{"formula": "La2TiIr4Ge3", "sg": "P-4m2", "case": "neutral interstitial H, supercell of 30 atoms", "xc": "SCAN+rVV10", "density of states within about 0.4 eV of the Fermi level [states/eV per atom]": 0.632}
{"formula": "Ba2AgGa4Ge3", "sg": "C222", "case": "Tl-for-Ga substitution (site 1 of 3), sublattice concentration 1/12", "xc": "DFT (r2SCAN)", "density of states within about 0.4 eV of the Fermi level [states/eV per atom]": 0.333}
{"formula": "CoAl", "sg": "P213", "xc": "PET-OMat-S (machine-learned potential)", "volume [Å³ per atom]": 12}
{"formula": "W6Mo (1 0 0) surface", "sg": "Fmmm", "case": "film thickness 7.9 Å", "xc": "hybrid DFT (HSE06)", "density of states within about 0.2 eV of the Fermi level [states/eV per atom]": 0.639}
{"formula": "Nb4AlGeC2", "sg": "P-6m2", "case": "neutral Nb-on-Ge antisite defect, supercell of 32 atoms", "xc": "DFT (r2SCAN)", "density of states within about 0.4 eV of the Fermi level [states/eV per atom]": 0.396}
{"formula": "Cd3HgS3Se", "sg": "Cm", "xc": "DFT (LDA)", "mean electron mass [electron masses]": 0.05}
{"formula": "rock-salt PuS", "lab value": "band gap = 0.24 eV", "xc": "PBEsol+SOC", "calculated band gap [eV]": 0.0}
{"formula": "Zr6PdTe2", "sg": "P-62m", "xc": "PET-MAD-S 1.6 (machine-learned potential)", "bulk modulus [GPa]": 118}
{"formula": "ordered Sr0.75Ca0.25PdAg", "sg": "Pmm2", "xc": "PET-OMat-S (machine-learned potential)", "energy of formation [eV per atom]": -0.5}
{"formula": "Ca3Pt7Al2", "sg": "C2/m", "case": "neutral Ca vacancy defect (16-fold site), 36-atom cell, chemical potentials of the pure elements", "xc": "PET-OMAD-S (machine-learned potential)", "remark": "doubtful: a label or description may not fit the structure that was computed", "defect formation energy [eV]": 2.6}
{"formula": "Ba4Sr4Ca5 (1 0 1) surface", "sg": "I4/m", "case": "film thickness 16.5 Å", "xc": "DFT (r2SCAN)", "surface energy [J/m²]": 0.4}
{"formula": "AgZn3InS5", "sg": "P1", "case": "Cd substituting for Zn (site 1 of 6), 1 in 12", "xc": "hybrid DFT (HSE06)", "substitution energy [eV]": 0.4}